- gas-phase abstraction Ru(EtCp)2 + F → Ru(cyclo[C(CH2CH2)CHCHCHCH])(EtCp) + HF: ωB97X-D3(BJ) Hirshfeld charge on the Ru in the first product 0.29 e, F-H distance (new bond in the second product) 0.93 Å, F-H Mayer bond order (new bond in the second product) 0.97, Hirshfeld charge on the F in the second product -0.22 e
- abstraction reaction RuF5 + GeH3 → RuF4 + GeH3F in the gas phase: ωB97X-D3(BJ) Hirshfeld charge on the Ru in the first product 0.99 e, Ge-F distance (new bond in the second product) 1.75 Å, Ge-F Mayer bond order (new bond in the second product) 0.92, Hirshfeld charge on the Ge in the second product 0.41 e
- the gas-phase abstraction Ru(EtCp)2 + F → Ru(cyclo[C(CHCH3)CHCHCHCH])(EtCp) + HF: ωB97X-D3(BJ) Hirshfeld charge on the Ru in the first product 0.30 e, F-H distance (new bond in the second product) 0.93 Å, F-H Mayer bond order (new bond in the second product) 0.97, Hirshfeld charge on the F in the second product -0.22 e
- gas-phase abstraction Ru(cod)(CO)3 + CH3 → Ru(cyclo[CH2CH2CHCHCH2CHCHCH])(CO)3 + CH4, cod: 1,5-cyclooctadiene: ωB97X-D3(BJ) Hirshfeld charge on the Ru in the first product 0.29 e, C-H distance (new bond in the second product) 1.10 Å, C-H Mayer bond order (new bond in the second product) 1.00, Hirshfeld charge on the C in the second product -0.17 e